DFT results

Sc2 Sn2 Zn1 (No. 127); r²SCAN; orbital-resolved DOS at EF for Sc 3d (eV⁻¹ per Sc atom) 0.65; orbital-resolved DOS at EF for Zn 3d (eV⁻¹ per Zn atom) 0.010; orbital-resolved DOS at EF for Sn 5s (eV⁻¹ per Sn atom) 0.009; orbital-resolved DOS at EF for Sn 5p (eV⁻¹ per Sn atom) 0.17